* AuLiCuPSe4 (space group I-4, tetragonal): PBEsol+D4 (remark: doubtful: the cell and its end members may not have kept one structure) E_mix (ref. AuCu2PSe4 and AuLi2PSe4, both I-42m) 1.749 meV/atom